Formula & Space group & Method & 450 nm reflectance [%] & 550 nm reflectance [%] & 633 nm reflectance [%] & 650 nm reflectance [%] \\
\hline
YNi$_{4}$Ge$_{2}$ & #136 & r2SCAN meta-GGA & 46 & 58 & 59 & 60 \\